{"compound": "GaTiSbO6", "space_group": "P42nm", "system": "electrons", "method": "HSE06 + SOC", "Seebeck coefficient at 300 K and a carrier concentration of 1e+18 cm⁻³ [μV/K]": -509, "Seebeck coefficient at 300 K and a carrier concentration of 1e+19 cm⁻³ [μV/K]": -314, "Seebeck coefficient at 300 K and a carrier concentration of 1e+20 cm⁻³ [μV/K]": -138, "Seebeck coefficient at 300 K and a carrier concentration of 1e+21 cm⁻³ [μV/K]": -43}